Simulation summary

- As16O41 (P1): r2SCAN calculated bandgap 1.77 eV